α-cristobalite SiO2(101) with 4.9 single silanols per nm², band of the torsion of OH bonded to Hf (one mode per cell) at the reacting site after the step Hf-O-H* + Hf(NMe2)4 → Hf-O-Hf(NMe2)3* + HNMe2 (earlier: HfCl4 binds at O-H and loses Cl as HCl, then H2O replaces the grafted group's Cl with OH, releasing HCl (three times)), 1.6 nm² cell / rev-vdW-DF2 (remark: such values missed their lab check in r2SCAN+rVV10; the product may have lower forms; less sure, as it couples to atoms that were held) / harmonic wavenumber 308 cm-1